Computed values

r2SCAN+rVV10 run on Ac2Rh (space group R-3m) finished: unscreened intraband plasma energy = 3.64 eV, minimum unscreened ħω_p over polarizations = 3.26 eV, energy of the lowest plasmon mode = 10.95 eV, plasmonic FOM (−Re ε/Im ε) at 633 nm = 0.04, solar absorptance at zero transmittance = 46 %, visible transmittance T_vis at a film thickness of 10 nm = 29 %